Simulation summary

Compound  System  Functional  Remark  Adsorption energy penalty vs. the clean surface (positive = weaker binding) [eV]
Ru(cymene)(tmm) adsorbed on Ru(0001) precovered with 7.5 NH per nm²  1.59 nm² cell, cymene: p-cymene, tmm: trimethylenemethane  RPBE//rev-vdW-DF2  the same calculation in rev-vdW-DF2 missed its lab check on clean surfaces; the layer has a lower arrangement that the search missed; it binds differently on the clean surface  -0.60
H2O on the (321) surface of molybdenum precovered with 1.2 C6H6 species per nm²  1.67 nm² cell  rev-vdW-DF2  this method missed its lab check on clean surfaces; the clean surface's cell may differ in width  -0.04
CH3CH2I adsorbed on Rh(111) precovered with 1.9 (EtCp) per nm²  1.57 nm² cell  rev-vdW-DF2  this method missed its lab check on clean surfaces; the clean surface's cell may differ in width  0.21